DFT results

compound & case & theory & remark & ¹⁷O NMR quadrupolar coupling parameter C_Q [MHz] & EFG asymmetry parameter η \\
\hline
amorphous InGaZnO$_{4}$ & O atom (bonded to 1 In, 1 Ga and 1 Zn at 1.82 to 2.11 Å), quenched, defect-free, sample ID 4 & DFT-r2SCAN & such values missed their lab check; a learned potential made the glass & 5.63 & 0.61 \\